Calculations on NbGaSi in Cmcm with r²SCAN+D4, with independent particles yield an imaginary part of the film's refractive index at 365 nm of 2.91 and a film n at 365 nm of 3.96.

With r²SCAN+rVV10, with independent particles, we obtain for AgRh3Se8 in R-3 an imaginary part of the film's refractive index at 365 nm of 2.44 and a film n at 365 nm of 2.90.

Calculations on Sc3Os3Ge2B in P-62m with r²SCAN, with independent particles yield an imaginary part of the film's refractive index at 365 nm of 2.70 and a film n at 365 nm of 3.79.

With r²SCAN, with independent particles, we obtain for Sc4Tc2AlSi in P4/mmm an imaginary part of the film's refractive index at 365 nm of 3.03 and a film n at 365 nm of 3.08.

With r²SCAN with the gap of HSE06, with independent particles, we obtain for LuScPt2Sb2 in P-4m2 an imaginary part of the film's refractive index at 365 nm of 2.77 and a film n at 365 nm of 3.26.

With r²SCAN, with independent particles, we obtain for TaNbMoSi6 in C222 an imaginary part of the film's refractive index at 365 nm of 2.48 and a film n at 365 nm of 4.03.

Calculations on Tl2Sc2Te3Se in R-3m with r²SCAN with the gap of HSE06, with independent particles yield an imaginary part of the film's refractive index at 365 nm of 1.68 and a film n at 365 nm of 3.94.

With r²SCAN with the gap of HSE06, with independent particles, we obtain for SrRu2O6 in P-31m an imaginary part of the film's refractive index at 365 nm of 1.61 and a film n at 365 nm of 1.77.

Calculations on HfTiO4 in C2/c with r²SCAN with the gap of HSE06, with independent particles yield an imaginary part of the film's refractive index at 365 nm of 0.00 and a film n at 365 nm of 2.39.

With r²SCAN, with independent particles, we obtain for RuO2 in P4_2/mnm an imaginary part of the film's refractive index at 365 nm of 1.26 and a film n at 365 nm of 2.57.

With r²SCAN with the gap of HSE06, with independent particles, we obtain for half-Heusler NbIrGe an imaginary part of the film's refractive index at 365 nm of 2.75 and a film n at 365 nm of 4.10.

With r²SCAN, with independent particles, we obtain for ScHf4N4 in I4/m an imaginary part of the film's refractive index at 365 nm of 1.93 and a film n at 365 nm of 1.40.

With r²SCAN, with independent particles, we obtain for orthorhombic perovskite SrRhO3 an imaginary part of the film's refractive index at 365 nm of 1.16 and a film n at 365 nm of 1.61.

With r²SCAN+rVV10 with the gap of HSE06, with independent particles, we obtain for 2H-MoSe2 an imaginary part of the film's refractive index at 365 nm of 2.20 and a film n at 365 nm of 3.51.

Calculations on Y3ZrO in Pm-3m with r²SCAN, with independent particles yield an imaginary part of the film's refractive index at 365 nm of 2.26 and a film n at 365 nm of 1.66.

With r²SCAN, with independent particles, we obtain for Sc3Os3BeGe2 in P-62m an imaginary part of the film's refractive index at 365 nm of 2.65 and a film n at 365 nm of 3.69.

Calculations on BaSbAs in P2_1/m with r²SCAN, with independent particles yield an imaginary part of the film's refractive index at 365 nm of 1.83 and a film n at 365 nm of 2.47.

With r²SCAN+U with the gap of HSE06, with independent particles, we obtain for NdCuO3 in Pnma an imaginary part of the film's refractive index at 365 nm of 1.25 and a film n at 365 nm of 2.30.

Calculations on SrRu2Rh2B4 in P-4 with r²SCAN, with independent particles yield an imaginary part of the film's refractive index at 365 nm of 2.57 and a film n at 365 nm of 2.75.

Calculations on Ba5Sb3 in P6_3/mcm with r²SCAN with the gap of HSE06, with independent particles yield an imaginary part of the film's refractive index at 365 nm of 1.85 and a film n at 365 nm of 2.55.

With r²SCAN, with independent particles, we obtain for Ti2W3Re2Os in R-3m an imaginary part of the film's refractive index at 365 nm of 3.23 and a film n at 365 nm of 3.86.

Calculations on TlPb2LaSnSe4S in R3m with r²SCAN with the gap of HSE06, with independent particles yield an imaginary part of the film's refractive index at 365 nm of 2.90 and a film n at 365 nm of 3.83.

With r²SCAN with the gap of HSE06, with independent particles, we obtain for Ti2TaFe2NiAs3 in I-4m2 an imaginary part of the film's refractive index at 365 nm of 2.92 and a film n at 365 nm of 4.09.

Calculations on WO2 in P21/c with r²SCAN+U with the gap of HSE06, with independent particles yield an imaginary part of the film's refractive index at 365 nm of 0.69 and a film n at 365 nm of 2.80.

With r²SCAN, with independent particles, we obtain for Re3CO in P-3m1 an imaginary part of the film's refractive index at 365 nm of 2.13 and a film n at 365 nm of 4.10.

Calculations on Ag3SnGe4P6 in Fmm2 with r²SCAN with the gap of HSE06, with independent particles yield an imaginary part of the film's refractive index at 365 nm of 2.51 and a film n at 365 nm of 4.05.

With r²SCAN with the gap of HSE06, with independent particles, we obtain for ScNiAs in F-43m an imaginary part of the film's refractive index at 365 nm of 2.18 and a film n at 365 nm of 3.53.

Calculations on Mo3N2 in P6_3/mmc with r²SCAN, with independent particles yield an imaginary part of the film's refractive index at 365 nm of 2.70 and a film n at 365 nm of 3.90.

Calculations on Ba4Pd3Si16As4 in P-43n with r²SCAN with the gap of HSE06, with independent particles yield an imaginary part of the film's refractive index at 365 nm of 2.51 and a film n at 365 nm of 3.22.

Calculations on Pb2Pd3O9 in I23 with r²SCAN, with independent particles yield an imaginary part of the film's refractive index at 365 nm of 1.53 and a film n at 365 nm of 3.01.

Calculations on ScHf4Ir3Pt2Sn2Bi2Te in Imm2 with r²SCAN with the gap of HSE06, with independent particles yield an imaginary part of the film's refractive index at 365 nm of 2.51 and a film n at 365 nm of 4.05.

Calculations on NiPtO2 in Pmna with r²SCAN+U with the gap of HSE06, with independent particles yield an imaginary part of the film's refractive index at 365 nm of 0.90 and a film n at 365 nm of 3.10.